Calculations on orthorhombic SnSi₂CGe₂ (#44) with DFT-LDA yield a density of states N(E) averaged over approximately E_F ± 0.4 eV of 0.198 states/eV per atom. Calculations on Pd with DFT-LDA (remark: doubtful) yield a density of states N(E) averaged over approximately E_F ± 0.4 eV of 1.580 states/eV per atom. Calculations on a neutral O interstitial in InGaNAs (P3m1) (36-atom cell) with DFT-LDA yield a density of states N(E) averaged over approximately E_F ± 0.4 eV of 0.114 states/eV per atom. With RPBE, we obtain for the (10-10) surface of WN (P63mc) (10.0 Å film) a density of states N(E) averaged over approximately E_F ± 0.4 eV of 0.603 states/eV per atom. With r2SCAN meta-GGA, we obtain for the point defect As_C× in hexagonal Ca₃VCAs₂ (#187) (28 atoms per supercell) a density of states N(E) averaged over approximately E_F ± 0.4 eV of 0.559 states/eV per atom, a spin polarization near the Fermi level of 12.48 %, a net spin magnetization integrated over the cell of 9.232 Bohr magnetons and a highest spin magnetic moment among all atomic sites of 1.586 Bohr magnetons. Calculations on orthorhombic TiTaSi₂ (#71) with DFT-LDA yield a density of states N(E) averaged over approximately E_F ± 0.4 eV of 0.498 states/eV per atom. Calculations on the point defect Ru_Fe in filled skutterudite SrFe₄Sb₁₂ (25% Ru doping) with r2SCAN meta-GGA (remark: doubtful) yield a density of states N(E) averaged over approximately E_F ± 0.4 eV of 0.333 states/eV per atom and a spin polarization near the Fermi level of -74.71 %. Calculations on tetragonal LaTe (#139) with WC yield a density of states N(E) averaged over approximately E_F ± 0.4 eV of 0.619 states/eV per atom. Calculations on the point defect V_Hf× in rhombohedral HfZrCN (#160) (28 atoms per supercell) with DFT (PBEsol) yield a density of states N(E) averaged over approximately E_F ± 0.4 eV of 0.177 states/eV per atom. With PBE+D3(BJ), we obtain for the point defect Cl_Se (site 1 of 3) in trigonal HfSnSe₃Te (#156) (16.7% Cl doping) a density of states N(E) averaged over approximately E_F ± 0.4 eV of 0.282 states/eV per atom. With WC, we obtain for the point defect Zr_Ba in monoclinic BaN₂ (#15) (25% Zr doping) a density of states N(E) averaged over approximately E_F ± 0.4 eV of 0.476 states/eV per atom. With AM05, we obtain for Cu a density of states N(E) averaged over approximately E_F ± 0.4 eV of 0.281 states/eV per atom. With r2SCAN meta-GGA, we obtain for cubic VB (#225) a density of states N(E) averaged over approximately E_F ± 0.4 eV of 0.241 states/eV per atom. Calculations on Hf2W3Ti3Si8 (Pmm2) with DFT (PBE) yield a density of states N(E) averaged over approximately E_F ± 0.4 eV of 0.530 states/eV per atom. With DFT-LDA, we obtain for the point defect V_W× in tetragonal WMoCuAl₅ (#123) (32 atoms per supercell) a density of states N(E) averaged over approximately E_F ± 0.4 eV of 0.265 states/eV per atom. With DFT-LDA, we obtain for the point defect Zr_Hf (3-fold site) in rhombohedral Hf₈C₅ (#166) (12.5% Zr doping) a density of states N(E) averaged over approximately E_F ± 0.4 eV of 0.427 states/eV per atom. With optB88-vdW, we obtain for W substituting for Mo in MoGeSi (Cmcm) (8.33% W) a density of states N(E) averaged over approximately E_F ± 0.4 eV of 0.196 states/eV per atom. With DFT (PBE), we obtain for the point defect V_Lu× in AlB2-type LuSi₂ (36 atoms per supercell) a density of states N(E) averaged over approximately E_F ± 0.4 eV of 0.467 states/eV per atom. With DFT (PBEsol), we obtain for Pb substituting for Ti in ZrTiN2 (R-3m) (1 in 7) a density of states N(E) averaged over approximately E_F ± 0.4 eV of 0.373 states/eV per atom. With SCAN, we obtain for the point defect Ta_Ti (next to 4 Mo and 4 Ru) in tetragonal Ti₃MoRuCo (#99) (16.7% Ta-doped, under +0.5% (001) epitaxial strain) a density of states N(E) averaged over approximately E_F ± 0.4 eV of 0.613 states/eV per atom, a spin polarization near the Fermi level of 17.96 %, a net spin magnetization integrated over the cell of 0.783 Bohr magnetons and a highest spin magnetic moment among all atomic sites of 1.293 Bohr magnetons. With WC, we obtain for the point defect Ga_B in tetragonal Ni₂B (#140) (25% Ga doping) a density of states N(E) averaged over approximately E_F ± 0.4 eV of 0.714 states/eV per atom. With DFT (PBE), we obtain for tetragonal PtPdSi₂ (#99) a density of states N(E) averaged over approximately E_F ± 0.4 eV of 0.225 states/eV per atom. Calculations on vacancy-ordered double perovskite Rb₂WCl₆ with DFT (PBEsol) (remark: doubtful: the average over energy may be far from the value at the Fermi level itself, and can even change the other way) yield a density of states N(E) averaged over approximately E_F ± 0.4 eV of 0.753 states/eV per atom. With DFT (PBE), we obtain for orthorhombic PdPt₂Au₂Ag (#38) a density of states N(E) averaged over approximately E_F ± 0.4 eV of 0.564 states/eV per atom. Calculations on the point defect S_N (next to 3 Mo and 3 Ti) in hexagonal TiMo₃N₄ (#187) (6.25% S doping) with DFT (PBE) yield a density of states N(E) averaged over approximately E_F ± 0.4 eV of 0.403 states/eV per atom. Calculations on CoNi2Si6 (Immm) with DFT-LDA yield a density of states N(E) averaged over approximately E_F ± 0.4 eV of 0.177 states/eV per atom. With revPBE+D3(BJ), we obtain for cubic InSn (#221) (remark: doubtful) a density of states N(E) averaged over approximately E_F ± 0.4 eV of 0.418 states/eV per atom. Calculations on β-MoB2 (R-3m) with SCAN yield a density of states N(E) averaged over approximately E_F ± 0.4 eV of 0.276 states/eV per atom. Calculations on In substituting for Ge (site 2 of 4) in PdNi7Ge4Si4 (Pm) (12.5% In) with DFT (PBE) yield a density of states N(E) averaged over approximately E_F ± 0.4 eV of 0.318 states/eV per atom. Calculations on the point defect Pt_Ni in tetragonal NiCuAl₂ (#123) (25% Pt doping) with DFT (PBEsol) yield a density of states N(E) averaged over approximately E_F ± 0.4 eV of 0.254 states/eV per atom. With vdW-DF-cx, we obtain for Nb substituting for W in WMo2 (P-3m1) (under +1.2% of biaxial strain in the (0001) plane ({111} on the underlying cubic axes), 25% Nb) a density of states N(E) averaged over approximately E_F ± 0.4 eV of 0.568 states/eV per atom. With r2SCAN+rVV10, we obtain for the point defect Sb_S (site 1 of 6) in monoclinic PdTiMoS₆ (#8) (1 out of 30) a density of states N(E) averaged over approximately E_F ± 0.4 eV of 0.271 states/eV per atom.